formula & system & method & remark & result \\
\hline
amorphous phase of InGaZnO$_4$ & reaction Ga-O + H2 → Ga-H + H-O of one molecule with one Ga-O bond, for one 1.89 Å Ga–O bond chosen for a low-energy transition state, attacked Ga bonded to 5 O, leaving O bonded to 2 Ga and 1 Zn at 96° and 149° to that bond & transition-state theory on r2SCAN+rVV10 & not checked against measurements; a learned potential made the glass; other bonds change too; may be several orders of magnitude too high; the search is unsure in glasses with a metal; reducing the cations instead may be far more favourable; includes the molecule's move from another atom, where it may react more easily; the attacked bond doesn't fully break; no tunnelling or back reaction & log10 of the reaction rate constant k in s⁻¹ at 25 °C, starting from the molecular precursor state beside the bond 11.8 \\
w-AlN with 6.25% Si and 2.08% compensating vacancies on the cation sublattice & (0001) monodomain film, in-plane biaxial strain +3%, a single quasi-random Al$_{44}$Si$_3$N$_{48}$ configuration & r²SCAN & the same calculation in r2SCAN+rVV10 missed its lab check & d$_{33}$,f along the film normal 7.23 pm/V \\